PBEsol on HSE06 bands + SOC run on cristobalite-like boron phosphate, under 4 GPa (remark: doubtful) finished: electron mobility parallel to c at room temperature = 217.8 cm²/Vs